Calculated properties

tetragonal NiTiGe$_2$ [P4/nmm, #129], (1 0 0)-oriented surface, 3.7 Å thick / DFT (LDA) / density of states within about 0.2 eV of the Fermi energy: 0.978 states/eV per atom
tetragonal La$_5$CS$_4$ [I4/m, #87], (1 1 0)-oriented surface, 19.3 Å thick / DFT (r2SCAN) / density of states within about 0.2 eV of the Fermi energy: 0.418 states/eV per atom
tetragonal Pt$_5$Ru [P4/mmm, #123] / r²SCAN+SOC / density of states within about 0.2 eV of the Fermi energy: 1.278 states/eV per atom
orthorhombic CuAu$_2$ [Pnma, #62], (0 1 0)-oriented surface, 6.0 Å thick / WC (remark: doubtful) / density of states within about 0.2 eV of the Fermi energy: 0.320 states/eV per atom
SrAu2Cu [R-3m] / DFT (r2SCAN) / density of states within about 0.2 eV of the Fermi energy: 0.255 states/eV per atom / average v$_F$: 8.265 10⁵ m/s
Fe2Co2Al7 [C2/m], (010) surface, 7.4 Å film / DFT-PBEsol / density of states within about 0.2 eV of the Fermi energy: 0.688 states/eV per atom / near-E$_F$ spin polarization: -8.68 % / maximum site-projected spin moment: 1.134 μB
GdP, film, in (001) orientation,, with a thickness of about 8 Å / DFT (r2SCAN) / density of states within about 0.2 eV of the Fermi energy: 0.055 states/eV per atom / near-E$_F$ spin polarization: 70.43 % / maximum site-projected spin moment: 6.792 μB
hexagonal AuLaAs [P6$_3$/mmc, #194], (11$\bar{2}$0)-oriented surface, 8.8 Å thick / N12 / density of states within about 0.2 eV of the Fermi energy: 0.738 states/eV per atom
hexagonal HfNbCSn [P6$_3$mc, #186], (10$\bar{1}$0)-oriented surface, 8.4 Å thick / mBEEF / density of states within about 0.2 eV of the Fermi energy: 0.693 states/eV per atom
hexagonal ZnMgSr [P$\bar{6}$m2, #187], (11$\bar{2}$0)-oriented surface, 9.6 Å thick / DFT (r2SCAN) / density of states within about 0.2 eV of the Fermi energy: 0.909 states/eV per atom
tetragonal Sn$_2$RhNiLa [P4/nmm, #129] / r²SCAN-L / density of states within about 0.2 eV of the Fermi energy: 0.524 states/eV per atom
tetragonal NiHf$_4$Si [P4/mcc, #124], (1 0 1)-oriented surface, 4.0 Å thick / DFT (r2SCAN) / density of states within about 0.2 eV of the Fermi energy: 0.833 states/eV per atom
tetragonal RuMoHf$_2$ [P4/mmm, #123], (1 1 0)-oriented surface, 9.1 Å thick / HSEsol / density of states within about 0.2 eV of the Fermi energy: 0.873 states/eV per atom
tetragonal AlWNbTi [P4mm, #99] / hybrid DFT (HSE06) / density of states within about 0.2 eV of the Fermi energy: 0.399 states/eV per atom / average v$_F$: 3.073 10⁵ m/s
tetragonal Ga$_2$Ti$_2$Hf [P4/mbm, #127], (1 0 0)-oriented surface, 10.8 Å thick / HISS / density of states within about 0.2 eV of the Fermi energy: 0.723 states/eV per atom
Nb2WMo, (110) film, about 9 Å thick, with Ta for the outermost Mo / DFT-PBEsol / density of states within about 0.2 eV of the Fermi energy: 0.887 states/eV per atom